Calculated properties

Within r2SCAN+rVV10, the ligand transfer F* + Hhfac → hfac* + HF, which hands hfac to a top Zr atom (originally bonded to 6 F) on ZrF$_4$(100) in the β phase (lateral cell area of 1.54 nm²) is found to have a bond length of the newly formed O–Zr bond in the product state of 2.17 Å.
Within r2SCAN+rVV10, the reaction C6H11O* + H2O → C6H12O + OH* at a full inhibitor layer of 3-hexyne (bound by hexyne + H* → C6H11*; 3.0 per nm²) on hydroxylated (-111) surface of monoclinic ZrO$_2$, with 4.5 bridging OH groups per nm² (lateral cell area: 1.33 nm²) is found to have a d(O–Zr) of the new bond in the product of 2.01 Å.